Simulation summary

crystal	system	method	remark	frozen-atom removal energy (to take neutral HF far away with every atom frozen) [eV]
rearranged form of amorphous HfO2 with F, then modified (added HF: 5.0 per nm²)	recoil ejection of HF from the surface, whole HF group kicked along the outward surface normal, 1 F–Hf bond to the surface, group's F atom 2.49 Å below the topmost atom, 1.19 nm² cell, 0 K	r²SCAN+rVV10 on r²SCAN geometries	not checked against measurements; a learned potential made the glass	1.97